Computed values

Fe3CoB2 (space group Fmm2)
functional: PBE
density: 7.73 g/cm³
energy above competing phases: 1 meV/atom
cohesive energy: 5.68 eV/atom
states at Fermi level: 0.72 per eV per atom

Ni2TiIn (space group Fm-3m)
functional: r2SCAN
net moment: 0.0 μB per atom

MoBeB (space group Pnma)
functional: r2SCAN
bulk modulus: 254 GPa

BaMnGa (space group P4/nmm)
functional: LDA, by a search for non-collinear orders
net moment with spins free to turn: 0.00 μB per formula unit

BiGe3Te2 (space group R-3m)
functional: r²SCAN+D4
net moment: 0.0 μB per atom

Re3S2Br5 (space group R3)
functional: r2SCAN
volume: 32 Å³ per atom

KMnSn3O8 (space group Cm)
functional: r²SCAN+U
energy of formation: -2.0 eV per atom

filled skutterudite YOs4P12
functional: r²SCAN+rVV10
energy of formation: -0.7 eV per atom

HgCdSe2 (space group R3m)
functional: r²SCAN+rVV10
density: 6.81 g/cm³
energy above competing phases: 15 meV/atom
cohesive energy: 2.34 eV/atom

diaboleite (Pb2Cu(OH)4Cl2)
functional: r²SCAN+rVV10
density: 5.51 g/cm³
energy above competing phases: 5 meV/atom
cohesive energy: 3.78 eV/atom
experimental value: density 5.42 g/cm³ (diaboleite, single crystal, microbalance)

EuTl3 (space group Pm-3m)
functional: r2SCAN
largest atomic moment: 6.91 μB
magnetisation: 0.00 T
size of the spin polarisation at Fermi level: 0.0 %
lead of parallel spins over the best other order: -9 meV per magnetic atom

Na2ZnF4 (space group Pbam)
functional: HSE06
calculated least direct gap: 7.10 eV

Li3MoCl6 (space group R3m)
functional: r²SCAN+D4
largest atomic moment: 1.80 μB
magnetisation: 0.00 T
lead of parallel spins over the best other order: -140 meV per magnetic atom

Nb4TcSi3 (space group I4/mcm)
functional: r2SCAN
net moment: 0.0 μB per atom

Ti2Ta (space group P6/mmm)
functional: r2SCAN
largest atomic moment: 0.74 μB
magnetisation: 0.00 T
size of the spin polarisation at Fermi level: 0.0 %
lead of parallel spins over the best other order: -31.9 meV per magnetic atom

HoRhPb (space group P-62m)
functional: PBE
remark: 4f moments left out
net moment: 0.0 μB per atom

CaRuGe (space group P4/nmm)
functional: r2SCAN
density: 5.74 g/cm³
energy above competing phases: -46 meV/atom
cohesive energy: 4.69 eV/atom
states at Fermi level: 0.33 per eV per atom

matlockite-type lead fluorobromide
functional: r²SCAN+rVV10
shear modulus: 20 GPa
Young's modulus: 53 GPa

LiY5Sn3 (space group P6_3/mcm)
functional: PBE
energy of formation: -0.6 eV per atom

zinc manganite (space group I4_1/a)
functional: r²SCAN+U
energy of formation: -1.9 eV per atom
experimental value: ZnMn2O4 (hetaerolite, I41/amd): formation enthalpy -1.9796 eV/atom (298.15 K)

bismuth dioxide (space group C2/c), gap: HSE06, wavelength: 589, thickness: 500
functional: r²SCAN with independent particles and HSE06's gap, where absorption reaches 1 per μm
remark: by direct transitions alone, 0.22 eV above the indirect gap
photon energy at which absorption reaches 1 per μm: 2.32 eV

thorium tetrachloride (space group I4_1/a)
functional: r2SCAN
density: 4.54 g/cm³
energy above competing phases: -431 meV/atom
cohesive energy: 4.75 eV/atom
experimental value: density 4.64 g/cm³ (tetragonal); ThCl4 (I41/amd): cohesive energy 4.75 eV per atom (heats of formation)

Ca2MgMn2As2O2 (space group I-4m2)
functional: r2SCAN
largest atomic moment: 3.99 μB
magnetisation: 0.00 T
size of the spin polarisation at Fermi level: 100 %
lead of parallel spins over the best other order: -71 meV per magnetic atom

Na3Ni4F18 (space group R3)
functional: r²SCAN+U
density: 3.44 g/cm³
energy above competing phases: 34 meV/atom